Computed values

| Crystal | Symmetry | System | Theory | Remark | Result | experimental value |
|---|---|---|---|---|---|---|
| ZrRh5Al4 | - | (101) film, ~9 Å thick, indexed on the ordered crystal's axes, outermost Al replaced by Ga | HSEsol | - | DOS within ~0.2 eV of EF 0.312 states/eV per atom | - |
| Sr2Ni2As2N | C2/m | (010) face, film thickness 9.9 Å | HSEsol | - | E_vac − EF 3.84 eV | - |
| Y2CuGa | P4/mmm | Sn dopant on a Ga site (Sn_Ga), 1/8 substitution | PBEsol | - | energy of substitution -0.19 eV | - |
| 4H-ZnS | P63mc | B substituting for Zn (site 2 of 2), 1 in 16 | HSE06 | doubtful | calculated widest band gap in the vicinity of the Fermi level 2.455 eV; net spin magnetisation per cell 0.500 μ_B; highest spin magnetic moment among all atomic sites 0.083 μ_B | undoped ZnS (4H, P63mc): band gap = 3.85 eV |
| ordered Sn0.0625Ge0.6875Si0.25 | P1 | neutral Si vacancy (V_Si) (site 1 of 4), calculated in a cell of 32 atoms | HSE06 | - | calculated gap between the highest occupied and lowest unoccupied levels 0.000 eV | - |
| Co3GaAl3 | R-3m | Zn dopant on a Ga site (Zn_Ga), 1/4 substitution | PET-OMat-S (machine-learned potential) | - | energy of substitution 0.28 eV | - |
| Mg2AgInS4 | Cm | (010) face, film thickness 6.1 Å | PBEsol | - | surface formation energy 0.53 J/m² | - |
| Nb2WMo6 | C2/m | - | r2SCAN | - | shortest interatomic contact 2.736 Å | - |
| RhPt | I41/amd | neutral Pt-on-Rh antisite, 32-atom cell | HSE12s | - | DOS within ~0.4 eV of EF 1.179 states/eV per atom | - |
| Cu2Cr3SbSe8 | R-3m | neutral Se vacancy (V_Se) (next to 3 Cr and 1 Cu), calculated in a cell of 28 atoms | r²SCAN+rVV10 | - | DOS within ~0.4 eV of EF 0.210 states/eV per atom; spin polarisation in the vicinity of the Fermi level 21.38 %; net spin magnetisation per cell 17.71 μ_B; highest spin magnetic moment among all atomic sites 3.211 μ_B | - |
| TiWN2 | P3m1 | neutral N vacancy (V_N) (next to 4 Ti), 32 atoms per supercell, pure elements as reference | PBEsol | - | energy of formation 3.36 eV | - |
| Ru5Ir6Co | Immm | - | r2SCAN | - | mean atomic volume 13.7 Å³/atom | - |
| Si4CSn3 | Cm | - | r2SCAN | - | maximum zone-centre phonon frequency ω_max of the modelled cell 789.5 cm^-1 | - |
| SrHOBr | C2/m | S substituting for O, 1 in 8 | evGW@r²SCAN | - | calculated widest band gap in the vicinity of the Fermi level 6.904 eV; calculated gap between the highest occupied and lowest unoccupied levels 6.904 eV | - |
| Sr2Pd2Ga | Fdd2 | (100) face, film thickness 7.6 Å | PBEsol | - | E_vac − EF 3.01 eV | - |
| Sc8AsP5S2 | Immm | - | r2SCAN | - | formation energy -1.86 eV per atom | - |